First-principles data

Q: What does DFT-r2SCAN give for Li6HfZr2N6 [P-31m]?
A: The Hf 5d orbital occupancy per atom is 2.1, the occupied Hf 5d band center relative to the valence band maximum is -2.94 eV, the Zr 4d orbital occupancy per atom is 2.1, the occupied Zr 4d band center relative to the valence band maximum is -2.93 eV, the N 2p orbital occupancy per atom is 4.5 and the occupied N 2p band center relative to the valence band maximum is -2.23 eV.

Task: estimate the DFT-r2SCAN result for Sr2Ir3O8 [C2/m].
Answer: Ir 5d orbital occupancy per atom 6.7, occupied Ir 5d band center relative to the valence band maximum -3.38 eV, O 2p orbital occupancy per atom 5.0 and occupied O 2p band center relative to the valence band maximum -4.60 eV

Q: What does DFT-r2SCAN give for Mo₅SbTa₆ [Immm, No. 71]?
A: The Sb 5p orbital occupancy per atom is 3.4 and the occupied Sb 5p band center relative to the Fermi level is -4.85 eV.

Q: What does DFT-r2SCAN give for AuLaOS [P2₁, No. 4]?
A: The O 2p orbital occupancy per atom is 4.7, the occupied O 2p band center relative to the valence band maximum is -3.06 eV, the S 3p orbital occupancy per atom is 4.7 and the occupied S 3p band center relative to the valence band maximum is -2.49 eV.

Q: What does DFT-r2SCAN give for S₄Sc₃Y₂ [P3̄m1, No. 164]?
A: The Y 4d orbital occupancy per atom is 2.3, the Sc 3d orbital occupancy per atom is 1.9, the occupied Sc 3d band center relative to the Fermi level is -2.28 eV, the S 3p orbital occupancy per atom is 4.7 and the occupied S 3p band center relative to the Fermi level is -5.48 eV.

Q: What does DFT-r2SCAN give for Ga₂HgO₄ [Fd3̄m, No. 227]?
A: The O 2p orbital occupancy per atom is 5.0 and the occupied O 2p band center relative to the valence band maximum is -2.64 eV.

Q: What does r²SCAN+rVV10 give for C₆H₆N₂O₅ [P1̄, No. 2]?
A: The C 2p orbital occupancy per atom is 2.4, the occupied C 2p band center relative to the valence band maximum is -5.39 eV, the H 1s orbital occupancy per atom is 0.5, the occupied H 1s band center relative to the valence band maximum is -6.67 eV, the O 2p orbital occupancy per atom is 4.7 and the occupied O 2p band center relative to the valence band maximum is -3.74 eV.

Task: estimate the DFT-r2SCAN result for FeLaNi₂ [P6₃/mmc, No. 194].
Answer: Ni 3d orbital occupancy per atom 8.8 and occupied Ni 3d band center relative to the Fermi level -2.04 eV

Task: estimate the DFT-r2SCAN result for GdMgPd [P6̄2m, No. 189].
Answer: Gd 5d orbital occupancy per atom 2.3, occupied Gd 5d band center relative to the Fermi level -2.05 eV, Gd 4f orbital occupancy per atom 7.0, occupied Gd 4f band center relative to the Fermi level -5.67 eV, Pd 4d orbital occupancy per atom 9.4 and occupied Pd 4d band center relative to the Fermi level -3.42 eV

Q: What does DFT-r2SCAN give for F₂KTl [P2₁/m, No. 11]?
A: The F 2p orbital occupancy per atom is 5.7 and the occupied F 2p band center relative to the valence band maximum is -2.82 eV.

Task: estimate the DFT-r2SCAN result for FeGeOSe [Pca2₁, No. 29].
Answer: O 2p orbital occupancy per atom 5.0, occupied O 2p band center relative to the valence band maximum -5.31 eV, Se 4p orbital occupancy per atom 4.8 and occupied Se 4p band center relative to the valence band maximum -3.54 eV

Task: estimate the DFT-r2SCAN result for AlGe₂Y [I4/mmm, No. 139].
Answer: Y 4d orbital occupancy per atom 2.2, occupied Y 4d band center relative to the Fermi level -2.79 eV, Al 3p orbital occupancy per atom 2.0, occupied Al 3p band center relative to the Fermi level -5.59 eV, Ge 4s orbital occupancy per atom 1.4 and occupied Ge 4s band center relative to the Fermi level -8.44 eV